Computed values

NaTl3Te4 in I422, element: Na by PBEsol, harmonic → root-mean-square displacement of Na along one axis at 298 K by PBEsol 0.252 Å